First-principles data

a free-standing (111) film of 8 cation layers cut from polar orthorhombic (Pca21) HfO2, polar axis c, in-plane lattice relaxed, with areas as cut, bare by r2SCAN+rVV10 (remark: not checked against measurements) => ΔE_bulk of the parent phase relative to the m-phase (P21/c) 44.8 meV per cation, electron potential energy in vacuum outside the positive polar surface minus that outside the negative one -3.83 eV
a free-standing (112) film of 8 cation layers cut from tetragonal (P42/nmc) ZrO2, indexed on a 3.6 × 3.6 × 5.2 Å cell, in-plane lattice relaxed, with areas as cut, bare by r2SCAN on r2SCAN+rVV10 geometries (remark: not checked against measurements) => ΔE_bulk of the parent phase relative to the m-phase (P21/c) 79.8 meV per cation
Pca2_1 Hf₀.₅Zr₀.₅O₂ (001) slab in vacuum (2 cation layers), polar direction c, Hf/Zr/Hf/Zr plane sequence, per 26 Å² cell the positive face gains 1 F⁻ and the negative face has as many O replaced with F by r2SCAN+rVV10 (remark: not checked against measurements) => ΔE_bulk of the parent phase relative to the m-phase (P21/c) 39.3 meV per cation